DFT results

N₂O on unpassivated In₀.₅Ga₀.₅As(110) (molecular adsorption, coverage 0.69 nm⁻²) was studied in r2SCAN+rVV10 (remark: the alloy is an ordered stand-in), where its d_min(N_ads-In_surf) equals 2.67 Å, its largest-magnitude change in N-O bond length on adsorption (signed) equals -0.009 Å and its largest N-N bond length change upon adsorption equals 0.000 Å.